First-principles data

Q: What does DD-PBE0 on HSE06 geometries give for antisite nitrogen on the boron sublattice adjacent to a beryllium atom occupying a boron lattice site in h-BN [P6<sub>3</sub>/mmc] (experimental lattice parameters, q = 0, S = 1/2, approximately Cs symmetry)?
A: The net spin on all the B atoms is 0.11 electrons, the net spin on all the Be atoms is 0.01 electrons and the net spin on all the N atoms is 0.88 electrons.